Simulation summary

Within HSE12s, ZrCo2Si2 in I4/mmm, #139 ([100] axis strained by -3%, remaining dimensions unchanged) is found to have a computed band gap of 0.00 eV.
Within DFT-LDA, VF4 in P21/c (no spin) (remark: doubtful: it includes the strain energy of another functional's geometry) is found to have an energy relative to the ferromagnetic start of 105.3 meV per V atom.
Within TM, Zn7HgSe7Te in P3m1 (remark: doubtful: it includes the strain energy of another functional's geometry) is found to have an energy of formation of -0.49 eV/atom.
Within rev-vdW-DF2, orthorhombic SiS2 (+1% uniaxial deformation along [001]) (remark: doubtful: it relaxed to a cell whose proportions differ from the given one's by over 8%) is found to have an energy relative to the unstrained cell of 0.831 meV/atom and a uniaxial stress, positive in tension of 1.255 GPa.
Within WC, Pb2ZrBaO6 in P4mm, #99 is found to have a computed band gap of 0.56 eV.
HgNa2SiSSe3 in Cm, #8 (in the Ag2HgSiSSe3 lattice) was studied in r2SCANh, where its onset of strong absorption (10 per μm) equals 2.885 eV, its reflectance at 589 nm equals 19.37 %, its refractive index at 589 nm equals 2.572, its extinction coefficient at 589 nm equals 0.000, its refractive index at 193 nm equals 2.330 and its extinction coefficient at 193 nm equals 1.103.
Within DFT (PBEsol), TaLaN2O in P4mm, #99 is found to have a volume of 13.4 Å³/atom.
GaAl3In6P10 in Pm, #6 ((100) plane strained biaxially by -4.5%) was studied in HSE06 hybrid DFT, where its computed smallest direct gap equals 1.717 eV, its hole mass (harmonic mean over directions) equals 0.272 m_e, its energy relative to the unstrained cell equals 49.70 meV/atom and its mean in-plane stress, positive in tension equals -7.815 GPa.
Cu3Ni3Zr2 in R32, #155 was studied in MACE-MPA-0 (machine-learned potential), where its bulk modulus equals 147 GPa.
In2PtCo2Pd in P3m1, #156 was studied in PET-OMat-S (machine-learned potential), where its energy of formation equals -0.02 eV/atom.
Within SevenNet-0 (machine-learned potential), ZnAgGd2 in P4/mmm, #123 ((001) plane strained biaxially by -1%) is found to have an energy relative to the unstrained cell of 0.906 meV/atom and a mean in-plane stress, positive in tension of -0.599 GPa.
Sb6TeO12 in R-3, #148 was studied in r2SCAN meta-GGA, where its shear modulus (Hill average) equals 11.11 GPa, its Young's modulus (Hill average) equals 28.50 GPa, its elastic constant C11 equals 29.08 GPa, its elastic constant C12 equals 11.74 GPa and its elastic constant C13 equals 9.39 GPa.